Computed values

When Se on the S site (Se_S) (2-fold site) in NaBS₂ (space group #167) (1 of 24 replaced) is calculated with DFT-r2SCAN, the substitution energy is 0.69 eV. We ran DFT-PBEsol on Rh₇Ni₂ (space group #162) and found that its net moment is 0.08 μB/atom.